{"compound": "MgIn2HfO6", "space_group": "R3", "method": "r2SCAN+D3(BJ)", "V/N [A^3/atom]": 12.0}
{"compound": "orthorhombic Ti2SiGe", "space_group": "Pmmm", "method": "PET-OMAD-S (machine-learned potential)", "V/N [A^3/atom]": 14.8}
{"compound": "CuIn5", "space_group": "P4/mmm", "system": "on the lattice of AuIn5", "method": "LDA", "theoretical E_g [eV]": 0.00}
{"compound": "SrPtO3", "space_group": "Cmcm", "method": "PET-OMat-S+D3(BJ) (machine-learned potential)", "remark": "without LO-TO splitting", "highest optical phonon frequency at Γ [cm-1]": 611}
{"compound": "monoclinic BiSb3Se6", "space_group": "Cm", "method": "HSE06+D3(BJ)", "formation energy from the elements [eV atom⁻¹]": -0.29}
{"compound": "Rh2In3Sn", "space_group": "Fmm2", "method": "PBEsol", "v_t (polycrystal) [km s⁻¹]": 2.092, "Debye temperature (elastic) [K]": 260.1}
{"compound": "trigonal SrCaPCl", "space_group": "P3m1", "method": "LDA", "remark": "doubtful", "harmonic average of the effective mass of holes over crystal directions [m_0]": 1.359}
{"compound": "monoclinic RbKSb2S4", "space_group": "C2", "system": "+1.6% biaxial strain in the (001) plane", "method": "PBEsol", "remark": "without LO-TO splitting", "highest optical phonon frequency at Γ [cm-1]": 329}